crystal  space group  case  method  remark  result
AlCaIrTi  #93  -  BLYP  doubtful: it includes the strain energy of another functional's geometry  relative energy E$_{rel}$ (reference: F-43m ordering) 85.31 meV per atom
Au3Cu7  C2/m  +2.4% uniaxial strain along [100]  HISS  -  density of states N(E) averaged over approximately E$_{F}$ ± 0.2 eV 0.206 states/eV per atom
Li2O  Pnma  -1.5% uniaxial strain along [001]  r2SCAN-L  -  directionally averaged hole effective mass (harmonic mean) 1.606 mₑ
Zr8V  I4/mmm  -  MACE-MPA-0 (machine-learned potential)  not the ground state; without LO-TO splitting  highest optical phonon frequency at Γ 127 cm^-1